Calculated properties

- GaB3P4 (space group No. 215): PET-OMat-S (machine-learned potential) formation energy from the elements -0.21 eV/atom
- V3MoAl2N2 (space group P3m1): DFT-LDA (remark: doubtful: it includes the strain energy of another functional's geometry) formation energy from the elements -0.99 eV/atom
- Ba2NCl (space group No. 166): DFT-LDA (remark: doubtful: it includes the strain energy of another functional's geometry) formation energy from the elements -1.54 eV/atom
- TaTiC2 (space group No. 123): DFT-LDA formation energy from the elements -0.87 eV/atom
- RbW3 (space group Fm-3m): GGA-PBE formation energy from the elements 2.07 eV/atom
- half-Heusler HfPdSn (space group No. 216): GGA-PBEsol formation energy from the elements -0.77 eV/atom
- TiMoN2 (space group No. 187): r²SCAN formation energy from the elements -1.17 eV/atom
- CsCl-type ruthenium monosilicide: GGA-PBEsol formation energy from the elements -0.72 eV/atom; vs measured: RuSi (phase not stated): formation enthalpy -15.9 kcal/mol (298 K)